DFT results

When a Zn atom (neighbours O at 1.90, 1.94 and 1.98 Å; nearest metal In at 2.93 Å; 2.08 Å from the defect) at an O vacancy (charge +1; the missing O was bonded to 1 Ga and 3 Zn; nearest metals Ga at 1.9 Å, Zn at 2.1 Å, Zn at 2.8 Å, Zn at 3.1 Å and Ga at 3.3 Å) in amorphous InGaZnO4 (cooled at 3 K/ps) is calculated with r²SCAN (remark: not checked against measurements; a learned potential made the glass; it may ionize in a larger cell; the isotropic part lacks core polarization; this form is never the stable one in HSE06), the A_iso(⁶⁷Zn) is 40.0 MHz, the principal ⁶⁷Zn hyperfine coupling constant of smallest magnitude is 36.5 MHz, the zinc-67 principal hyperfine parameter A of intermediate magnitude is 39.1 MHz and the ⁶⁷Zn HFC tensor principal value of greatest magnitude is 44.6 MHz. When tricarbonyl(1,3-cyclohexadiene)ruthenium adsorbed on dried amorphous SiO2, with strained, exposed Si and 1.4 free OH per nm² (coverage 0.69 per nm², intact) is calculated with r²SCAN+rVV10 (remark: this method missed its lab check; one small patch, and a learned potential made the glass; the surface is metastable, as it has a lower form), the ΔE_ads (negative means binding) is -0.77 eV. We ran r²SCAN on Al on Ge's site next to N on Ge's site in diamond-cubic Ge (space group Fd-3m) (at the measured lattice, charge -2) and found that its 2-atom average of the Ge net atomic charge (Bader) at 2.5 Å from the defect center is 0.52 e, its Bader charge on a single Ge atom at 2.8 Å from the defect centre is -0.40 e, its Bader charge on a single Ge atom at 3.1 Å from the defect centre is -0.01 e, its 2-atom average of the Ge net atomic charge (Bader) at 3.2 Å from the defect center is -0.41 e, its 2-atom average of the Ge net atomic charge (Bader) at 3.8 Å from the defect center is -0.02 e and its 2-atom average of the Ge net atomic charge (Bader) at 3.9 Å from the defect center is -0.01 e. We ran GGA-PBEsol on migration of the Co_W–V_W pair in tungsten (space group Im-3m) (path: the lowest for long-range travel) (remark: this method missed its lab check) and found that its diffusion barrier at -1.5% volume change under isotropic (hydrostatic) strain is 1.558 eV, its diffusion barrier at +1.5% volume change under isotropic (hydrostatic) strain is 1.576 eV, its activation energy for migration in the most favorable orientation, (110) biaxial strain of -2% is 1.421 eV, its activation energy for migration in the most favorable orientation, (110) biaxial strain of +2% is 1.464 eV, its activation energy for migration in the most favorable orientation, uniaxially stressed along [100] to -1% strain is 1.553 eV and its activation energy for migration in the most favorable orientation, uniaxially stressed along [100] to +1% strain is 1.557 eV.